Calculated properties

At the r2SCAN meta-GGA level, AgAl<sub>3</sub> [R-3m, no. 166] shows an Ag 4d partial density of states at the Fermi level per eV per Ag atom of 0.058 and an Al 3p partial density of states at the Fermi level per eV per Al atom of 0.24.